First-principles data

[HSE12s] Ga2Se5 (No. 12), 2D slab, 2-layer stack: calculated band gap = 2.18 eV
[r2SCANh] Cs2KRbTeSe5 (Cm): calculated band gap = 1.70 eV
[DFT-HSE06] Zr4AuIn3 (No. 123): calculated band gap = 0.00 eV
[r2SCAN+rVV10+SOC] Mo3S2SeTe3 (Cm): calculated band gap = 0.78 eV
[DFT-HSE06] ordered Cd0.5Zn0.5S (110) surface (No. 33), 10.3 Å thick: calculated band gap = 2.66 eV
[HISS] YCu4P2 (001) surface (No. 136), 7.5 Å thick: calculated band gap = 0.00 eV
[DFT-HSE06] IrCo (Pnma), (001) surface, 10.3 Å film: calculated band gap = 0.00 eV
[HSE03] RbTiSe2 (001) surface (No. 15), 8.3 Å thick: calculated band gap = 1.20 eV
[sX-LDA] NaSrBi (P-62m), (10-10) surface, 21.6 Å film: calculated band gap = 0.35 eV
[HSE06+D3(BJ)] TiAsS4 (P2/m), sheet, 1 layer: calculated band gap = 0.00 eV
[GW (G0W0@r2SCAN)] ordered ZnS0.5Se0.5 (No. 31): calculated band gap = 2.96 eV
[DFT-PBEsol] BaCo2F6 (11-20) surface (No. 162), 5.3 Å thick: calculated band gap = 0.46 eV
[GW (G0W0@r2SCAN)] CuInSTe (No. 9): calculated band gap = 0.75 eV
[HISS] V11Fe (No. 71): calculated band gap = 0.00 eV
[DFT-HSE06] CaMg2Y3 (110) surface (No. 123), 7.9 Å thick: calculated band gap = 0.00 eV
[HSE12s] Au4Sn2Bi3 (010) surface (No. 12), 8.4 Å thick: calculated band gap = 0.00 eV
[r2SCAN+D3(BJ)] YSc4AlN6 (No. 12) (remark: doubtful: the cell's symmetry or starting geometry may have kept it from a lower structure): calculated band gap = 0.61 eV
[GLLB-SC] As2Se3 (P-3m1), sheet, 2 layers: calculated band gap = 1.14 eV; vs expt.: bulk As2Se3 (amorphous): optical gap 1.76 eV (298 K, Tauc gap)
[DFT-HSE06] V4Rh4Co (001) surface (No. 139), 7.3 Å thick: calculated band gap = 0.00 eV
[DFT-PBEsol] Ti4Ta4W3 (100) surface (No. 12), 14.4 Å thick: calculated band gap = 0.00 eV
[r2SCAN+SOC] Pd2Bi (No. 36): calculated band gap = 0.00 eV; vs expt.: Pd2Bi (phase not stated): band gap 0 eV (a metal, no gap)
[HSE06@PBE] elpasolite caesium silver bismuth bromide: calculated band gap = 2.16 eV; vs expt.: band gap 1.9 eV (double perovskite)
[DFT-HSE06] PtHg, thin film exposing the (110) face, with a thickness of about 8 Å: calculated band gap = 0.00 eV
[DFT (LDA)] MoCoP (100) surface (No. 62), 5.7 Å thick: calculated band gap = 0.00 eV